DFT results

DFT (r2SCAN) gives tetragonal TiGa2 (space group I41/amd, No. 141) an interband ε2 (0.5 eV) of 58, an interband ε2 (0.75 eV) of 43, an interband ε2 (1 eV) of 36, an interband ε2 (1.25 eV) of 29, an interband ε2 (1.5 eV) of 25 and an interband ε2 (2 eV) of 23. r²SCAN+U+rVV10 predicts that trigonal RbSrVBr6 (space group P-31c, No. 163) has an other spins edge below the valence band top of 0.43 eV and an other spins edge above the conduction band bottom of 1.26 eV.